We ran B2GP-PLYP-D3(BJ)//ωB97X-D3(BJ) on gaseous Nb(NtBu)Cl2 (name: (tert-butylimido)dichloroniobium) (remark: not checked against measurements) and found that its vertical IE is 7.86 eV, its adiabatic IE is 7.42 eV and its electron affinity (vertical) is 1.26 eV.